Calculated properties

Task: estimate the r²SCAN ΔSCF on r²SCAN+rVV10 geometries result for a surface Pt atom (bonded to 9 Pt; level with the surface's top heavy atom; one of 16 alike) of bare Pt(111).
Answer: Pt 4f7/2 XPS peak position on a Fermi-referenced binding-energy scale calibrated with one measured line 70.72 eV, Pt 4f7/2 binding energy shift relative to the substrate peak -0.34 eV, initial-state term of ΔEB(Pt 4f7/2) relative to the substrate line -0.45 eV and final-state contribution to the Pt 4f7/2 core-level shift relative to the substrate peak 0.11 eV